reaction Ir(cod)(Cp)* → Ir(cyclo[CCH2CH2CHCHCH2CH2CH])(Cp)* + H* on Ir(111) precovered with 7.4 O per nm², 1.61 nm² cell, cod: 1,5-cyclooctadiene by rev-vdW-DF2 (remark: this method missed its lab check on clean surfaces' barriers; the barrier may be too high, as the path starts above the reactants' lowest state; any barrier to entering the layer is left out) → energy of the transition state relative to the gas-phase reactant -0.06 eV
the reaction Ru(EtCp)(dmpd)* → Ru(CH3C(CH2)CHC(CH2)CH2)(EtCp)* + H* on Ru(10-15) precovered with 5.9 NH per nm², 1.69 nm² cell, dmpd: 2,4-dimethylpentadienyl by rev-vdW-DF2 (remark: this method missed its lab check on clean surfaces' barriers; the barrier may be far too high, as the path may not begin at the reactant's lowest pose; the layer rearranges into a higher form than its reference, and a lower one may exist; the search may have missed a lower arrangement of the layer) → energy of the transition state relative to the gas-phase reactant -0.68 eV
dissociation of adsorbed HCOOH to adsorbed HCO and OH on the Mo(110) surface with CO preadsorbed at a coverage of 7.1 nm⁻², lateral cell area: 1.12 nm² by RPBE//rev-vdW-DF2 (remark: any barrier to entering the layer is left out) → energy of the transition state relative to the gas-phase reactant 0.02 eV
the reaction CoCp(CO)2* → CoCp(CO)* + CO* on Co/Si-terminated CoSi(100) precovered with 6.4 Cl per nm², 1.56 nm² cell by optB88-vdW//rev-vdW-DF2 (remark: the same calculation in rev-vdW-DF2 missed its lab check on clean surfaces' barriers; the barrier may be too high, as the path starts above the reactants' lowest state; any barrier to entering the layer is left out) → energy of the transition state relative to the gas-phase reactant -0.38 eV
dissociation step *RhCl(PF3)2 → *RhCl(PF3) + *PF3 on Al/Rh(211) with 5.6 Al atoms per nm² already on the surface, lateral cell area: 1.78 nm² by RPBE//rev-vdW-DF2 → energy of the transition state relative to the gas-phase reactant -1.66 eV
reaction Al(CH3)3* → Al(CH3)2* + CH3* on Al-terminated RuAl(100) precovered with 2.5 Me-amd per nm², 1.61 nm² cell, Me-amd: N,N'-dimethylacetamidinate by RPBE//rev-vdW-DF2 (remark: the layer rearranges into a higher form than its reference, and a lower one may exist; any barrier to entering the layer is left out) → energy of the transition state relative to the gas-phase reactant 1.93 eV
the reaction Ni(EtCp)2* → Ni(cyclo[C(CHCH3)CHCHCHCH])(EtCp)* + H* on Ni/Si-terminated NiSi(111) precovered with 7.8 Ni per nm², 1.54 nm² cell by RPBE//rev-vdW-DF2 → energy of the transition state relative to the gas-phase reactant 0.40 eV
reaction Al(N(CH3)2)3* → Al(N(CH3)2)2* + N(CH3)2* on Al-terminated θ-CuAl2(001) precovered with 2.2 Me-amd per nm², 1.83 nm² cell, Me-amd: N,N'-dimethylacetamidinate by r2SCAN+rVV10//rev-vdW-DF2 (remark: the same calculation in rev-vdW-DF2 missed its lab check on clean surfaces' barriers; the layer has a lower arrangement that the search missed; the layer rearranges into a higher form than its reference, and a lower one may exist; any barrier to entering the layer is left out) → energy of the transition state relative to the gas-phase reactant -0.77 eV
elementary step SiH2I2* → SiH2I* + I* on the Si termination of tetragonal WSi2(112) at 6.4 nm⁻² Br precoverage, lateral cell area: 1.24 nm² by r2SCAN+rVV10//rev-vdW-DF2 (remark: the same calculation in rev-vdW-DF2 missed its lab check on clean surfaces' barriers; the layer has a lower arrangement that the search missed; the surface itself rearranges; the layer rearranges into a higher form than its reference, and a lower one may exist) → energy of the transition state relative to the gas-phase reactant 1.53 eV